First-principles data

We ran r2SCAN on the aluminum–vacancy pair (AlC–VC) in cubic C (space group Fd-3m, cubic) (total magnetization (μB): 1 for q = 0, 2 for q = -1) (remark: this method missed its lab check) and found that its transition level above valence band (0/-1) is 1.01 eV and its transition level below conduction band (0/-1) is 3.35 eV.